{"compound": "ordered Mg₀.₇₅Zn₀.₂₅O", "space_group": "C2/m", "system": "(001) in-plane biaxial strain of +1.5%, no out-of-plane cell relaxation", "method": "PBE", "lowest optical phonon at the zone centre (negative if imaginary) [cm⁻¹]": 129.4}
{"compound": "Mg₅Hg", "space_group": "P2/m", "method": "PET-OMat-S (machine-learned potential)", "lowest optical phonon at the zone centre (negative if imaginary) [cm⁻¹]": 23.84}
{"compound": "GeS", "space_group": "R3m", "method": "PBEsol", "lowest optical phonon at the zone centre (negative if imaginary) [cm⁻¹]": 94.47}
{"compound": "YZnIn", "space_group": "Imma", "method": "PBEsol", "lowest optical phonon at the zone centre (negative if imaginary) [cm⁻¹]": 50.87}